Li₂HfP₂ (P-3m1) by HSE → calculated Eg (direct) 1.36 eV, calculated energy gap including spin-orbit interaction 0.06 eV